{"formula": "F/Ni2Al3(10-11) adlayer system with atomic F on the Al termination", "case": "lateral cell area: 1.21 nm²", "xc": "RPBE//rev-vdW-DF2", "remark": "not checked against measurements; the surface itself rearranges; may be far too high, as forms that rebuild the surface were set aside", "mean formation energy per adsorbate (19.0 per nm², against F2(g)) [eV]": -3.97, "mean formation energy per adsorbate (19.9 per nm², against F2(g)) [eV]": -3.92}
{"formula": "an adlayer of NH2 on Al/Cu-terminated θ-CuAl2(101)", "case": "1.41 nm² cell", "xc": "rev-vdW-DF2", "remark": "not checked against measurements", "mean formation energy per adsorbate (0.7 per nm², against NH3(g) and H2(g)) [eV]": -0.94, "mean formation energy per adsorbate (7.1 per nm², against NH3(g) and H2(g)) [eV]": -0.76}